{"compound": "Ge on Ir's site in amorphous Ir45Ta55", "system": "mean over sites", "method": "r2SCAN", "remark": "not checked against measurements; a learned potential made the glass; only 2 sites gave a value; sites were chosen for an easy hop of the host's atom", "defect-pair binding energy with a neighbouring V_Ir (positive: attractive, negative: repulsive) [eV]": 0.14, "jump barrier into an adjacent iridium vacancy [eV]": 0.64}
{"compound": "substitutional Zn on the Ir site in amorphous Ir₄₅Ta₅₅", "system": "site-averaged", "method": "PBEsol on r²SCAN geometries", "remark": "not checked against measurements; a learned potential made the glass; only 2 sites gave a value; sites were chosen for an easy hop of the host's atom", "defect-pair binding energy with a neighbouring V_Ir (positive: attractive, negative: repulsive) [eV]": -0.15, "jump barrier into an adjacent iridium vacancy [eV]": 0.88}